Simulation summary

With RPBE on r2SCAN geometries, we obtain for substitutional cadmium on the nitrogen site (Cd_N) in TaN (P-6m2) (rich limits from the elemental reference phases or the onset of spontaneous vacancy formation, neglecting secondary compound phases) (remark: not checked against measurements; a structure wasn't relaxed in its final electronic state; may not be converged with the cell's size) a dissolution energy of Cd from bulk Cd (Ta-rich) of 10.88 eV and a dissolution energy of Cd from bulk Cd (N-rich) of 12.77 eV.
With optB86b-vdW on r2SCAN geometries, we obtain for substitutional tin on the silicon site (Sn_Si) in TiSi (Pnma) (remark: not checked against measurements) a defect formation energy of dissolved Sn, chemical potentials fixed by bulk Sn and bulk Si of 1.91 eV.
With PBEsol on r2SCAN geometries, we obtain for interstitial Pt in MoP (P-6m2) (remark: not checked against measurements) a solution energy of Pt relative to bulk Pt of 5.58 eV.
With PBE0-D3(BJ) on r2SCAN+rVV10 geometries, we obtain for one Kr atom in amorphous Y2Si2O7 (at one cell's lowest site, centred 2.43 Å from the nearest atom of the undisturbed glass, closest contact Kr to O 2.86 Å) (remark: not checked against measurements; a learned potential made the glass; bonds of the glass change) an E(host + dissolved gas) − E(host) − E(free gas) of 0.85 eV.
Calculations on B bound to a monovacancy in Ni (Fm-3m) (FM, B–Ni CN = 8, incl. E_f(vacancy), μ_B from B2H6 less the released H2) with PBEsol on rescaled RPBE geometries (remark: not checked against measurements) yield a heat of solution without zero-point correction of 0.63 eV and a ZPE-corrected solution energy (ZPE from RPBE) of 0.24 eV.
With DD-PBE0 on r2SCAN geometries, we obtain for an isolated Y atom dissolved in a-SiOC (9% C, no H) (charge state 0, averaged over the lowest-energy site in each cell) (remark: not checked against measurements; the glass is a bond-switching model) a solution energy relative to a free yttrium atom of -4.41 eV.
Calculations on an extra Ni atom in amorphous SiBCN with 8% H (charge -1, Fermi level at mid-gap, mean over cells' lowest sites) with DD-PBE0 on r2SCAN geometries (remark: not checked against measurements; the glass is a bond-switching model; the guest binds to a flaw of the glass in some cells; the glass settled further in some cells) yield a solution energy relative to a free nickel atom of -2.45 eV.
With HSE06 on r2SCAN geometries, we obtain for an Mn atom inserted into amorphous Si2N2O (charge state +2, EF at midgap, averaged over the lowest-energy site of each cell) (remark: not checked against measurements; a learned potential made the glass; the guest binds to a flaw of the glass in some cells) a solution energy relative to a free manganese atom of -1.43 eV.
Calculations on Zr on Ti's site in Ti2CN (I41/amd) (an ordered alloy) with optB86b-vdW on r2SCAN geometries (remark: not checked against measurements) yield a defect formation energy of dissolved Zr, chemical potentials fixed by bulk Zr and bulk Ti of 0.56 eV.
Calculations on an Pt atom inserted into amorphous Al2O3 (charge state +2, EF at midgap, averaged over the lowest-energy site of each cell) with r2SCAN+rVV10 on r2SCAN geometries (remark: not checked against measurements; a learned potential made the glass) yield a solution energy referenced to bulk Pt of 3.81 eV and a solution energy relative to a free platinum atom of -2.30 eV.
With RPBE on r2SCAN geometries, we obtain for Bi on Ta's site in TaSi2 (P6222) (remark: not checked against measurements) a defect formation energy of dissolved Bi, chemical potentials fixed by bulk Bi and bulk Ta of 6.41 eV.
Calculations on P bound to the Al vacancy in PtAl2 (Fm-3m) (P coordination: 4 Pt + 6 Al, incl. E_f of the Al vacancy, μ_P from P2(g), μ_Al from elemental Al) with RPBE on rescaled r2SCAN geometries (remark: not checked against measurements) yield a heat of solution without zero-point correction of 0.20 eV and a solution energy E_sol with r²SCAN ZPE of 0.23 eV.
With PBEsol on rescaled r2SCAN geometries, we obtain for interstitial carbon (C_i) in Pd2Si (P-62m) (most favorable C site, 2 Si + 3 Pd coordination, μ_C = μ(diamond)) (remark: not checked against measurements) a heat of solution without zero-point correction of 2.60 eV.
With DD-PBE0 on r2SCAN geometries, we obtain for an Rh atom inserted into amorphous GeO2 (charge state +1, EF at midgap, averaged over the lowest-energy site of each cell) (remark: not checked against measurements; a learned potential made the glass; this method may prefer other sites) a solution energy relative to a free rhodium atom of -3.39 eV.
Calculations on substitutional iron on the vanadium site (Fe_V) in VN (P-6m2) with PBEsol on r2SCAN geometries (remark: not checked against measurements) yield a defect formation energy of dissolved Fe, chemical potentials fixed by bulk Fe and bulk V of 2.78 eV.
Calculations on substitutional aluminum on the boron site (Al_B) in HfB2 (P6/mmm) (rich limits from the elemental reference phases or the onset of spontaneous vacancy formation, neglecting secondary compound phases) with RPBE on r2SCAN geometries (remark: not checked against measurements; may not be converged with the cell's size) yield a dissolution energy of Al from bulk Al (Hf-rich) of 2.28 eV and a dissolution energy of Al from bulk Al (B-rich) of 3.75 eV.
Calculations on substitutional antimony on the aluminum site (Sb_Al) in NiAl (Pm-3m) (rich limits from the elemental reference phases or the onset of spontaneous vacancy formation, neglecting secondary compound phases) with RPBE on r2SCAN geometries (remark: not checked against measurements) yield a dissolution energy of Sb from bulk Sb (Ni-rich) of 0.74 eV and a dissolution energy of Sb from bulk Sb (Al-rich) of 1.78 eV.
With PBEsol on r2SCAN geometries, we obtain for an Ga atom inserted into amorphous Ru70Ta30 (seeded in the largest open-volume sites and relaxed, site-averaged) (remark: not checked against measurements; a learned potential made the glass) a solution energy referenced to bulk Ga of -0.54 eV.
Calculations on S bound to the W vacancy in WSi2 (I4/mmm) (S coordinated by 5 Si, vacancy formation energy included, S from H2S releasing H2, removed W referenced to elemental W) with PBEsol on rescaled r2SCAN geometries (remark: not checked against measurements; vacancy energies converge slowly with the cell's size in this crystal) yield a heat of solution without zero-point correction of 4.93 eV and a solution energy E_sol with r²SCAN ZPE of 4.85 eV.
With optB86b-vdW on r2SCAN geometries, we obtain for interstitial Pd in Ti2AlN (P63/mmc) (remark: not checked against measurements) a solution energy of Pd relative to bulk Pd of 0.75 eV.
Calculations on substitutional zinc on the vanadium site (Zn_V) in V2AlC (P63/mmc) with optB86b-vdW on r2SCAN geometries (remark: not checked against measurements) yield a defect formation energy of dissolved Zn, chemical potentials fixed by bulk Zn and bulk V of 2.71 eV.
Calculations on substitutional osmium on the silicon site (Os_Si) in Mo3Si (Pm-3n) with DFT-r2SCAN (remark: not checked against measurements) yield a defect formation energy of dissolved Os, chemical potentials fixed by bulk Os and bulk Si of 1.87 eV.
Calculations on substitutional vanadium on the titanium site in TiTaN2 (I41/amd) (ordered alloy) with DFT-r2SCAN (remark: not checked against measurements) yield a defect formation energy of dissolved V, chemical potentials fixed by bulk V and bulk Ti of 1.20 eV.
With PBEsol on r2SCAN geometries, we obtain for interstitial antimony (Sb_i) in Ta5N6 (P63/mcm) (remark: not checked against measurements; it pushes an atom of Ta off its site) a solution energy of Sb relative to bulk Sb of 6.75 eV.
With optB86b-vdW on r2SCAN geometries, we obtain for substitutional hafnium on the vanadium site (Hf_V) in V2N (P-31m) (remark: not checked against measurements) a defect formation energy of dissolved Hf, chemical potentials fixed by bulk Hf and bulk V of 0.35 eV.
Calculations on an interstitial Pd solute atom in hydrogenated amorphous silicon carbonitride SiCN:H (39% H) (charge state +1, EF at midgap, averaged over the lowest-energy site of each cell) with r2SCAN+rVV10 on r2SCAN geometries (remark: not checked against measurements; the glass is a bond-switching model) yield a solution energy referenced to bulk Pd of 2.56 eV and a solution energy relative to a free palladium atom of -1.88 eV.
With RPBE on rescaled r2SCAN geometries, we obtain for Cl bound to the Zr vacancy in ZrSi2 (Cmcm) (Cl in a Zr vacancy surrounded by 3 Zr and 7 Si, Si host atoms displaced from ideal sites, vacancy creation included, Cl supplied by HCl decomposition to H2, removed Zr to pure Zr) (remark: not checked against measurements) a heat of solution without zero-point correction of 6.17 eV and a solution energy E_sol with r²SCAN ZPE of 6.16 eV.
With PBEsol on r2SCAN geometries, we obtain for Mo on Hf's site in HfC (Fm-3m) (remark: not checked against measurements) a defect formation energy of dissolved Mo, chemical potentials fixed by bulk Mo and bulk Hf of 2.00 eV.
Calculations on interstitial bromine (Br_i) in Pd (Fm-3m) (most favorable site, Br 6-fold coordinated to Pd, μ_Br referenced to HBr consumed and H2 formed) with DFT-r2SCAN (remark: not checked against measurements; run without spin, though r2SCAN would give the crystal moments; the small cell strains the interstitial, raising its energy) yield a heat of solution without zero-point correction of 4.47 eV and a zero-point-corrected energy of solution ΔE_sol of 4.49 eV.
With DFT-r2SCAN, we obtain for interstitial chlorine (Cl_i) in RhSi (Pnma) (lowest-energy site, Cl kicks out Si and occupies its site, Cl coordinated by 4 Rh and 3 Si, host Si displaced off-lattice, Cl referenced to gas-phase Cl2) (remark: not checked against measurements) a heat of solution without zero-point correction of 4.97 eV and a zero-point-corrected energy of solution ΔE_sol of 5.01 eV.
Calculations on B bound to the N vacancy in Nb4N3 (I4/mmm) (minimum-energy N site, B bound to 6 Nb, vacancy formation energy included, B source α-rhombohedral B, removed N relative to the element) with DFT-r2SCAN (remark: not checked against measurements; a site further from the vacancy may bind it more) yield a heat of solution without zero-point correction of 1.73 eV.
Calculations on one He atom in amorphous-phase GeSe2 (most stable site in a single supercell, center 3.28 Å from the nearest unperturbed host atom, shortest guest–host distance d(He–Se) = 3.29 Å) with r2SCAN on r2SCAN+rVV10 geometries (remark: not checked against measurements; a learned potential made the glass) yield an E(host + dissolved gas) − E(host) − E(free gas) of 0.02 eV.